First-principles data

r²SCAN gives helium at an interstitial site (Heᵢ) in cubic gold dialuminide (AuAl₂) in Fm-3m (ground-state configuration, He adjacent to 8 Al and 6 Au) a vibrational energy ħω of He in the fixed host (lowest of three modes) of 60 meV, a vibrational energy ħω of He in the fixed host (middle of three modes) of 60 meV and a vibrational energy ħω of He in the fixed host (highest of three modes) of 60 meV.

r²SCAN gives helium at an interstitial site (Heᵢ) in cubic palladium (Pd) in Fm-3m (alternative low-energy site, He coordinated by 3 Pd, 1.42 Å from the nearest ideal Pd position) (remark: run without spin, though r2SCAN would give the crystal moments) a vibrational energy ħω of He in the fixed host (lowest of three modes) of 33 meV, a vibrational energy ħω of He in the fixed host (middle of three modes) of 41 meV and a vibrational energy ħω of He in the fixed host (highest of three modes) of 107 meV.